DFT results

Q: What does MACE-MPA-0 (machine-learned potential) give for a neutral native Ga interstitial in niobium gallium carbide MAX phase (relative to the pure elements, supercell of 32 atoms)?
A: The formation energy is 0.6 eV.

Task: estimate the GGA-PBEsol result for a (010) film of B2 Fe1 Ni1 (about 7 Å thick, orientation given in the ordered crystal's axes, with cobalt in place of the outermost iron).
Answer: calculated energy band gap 0.0 eV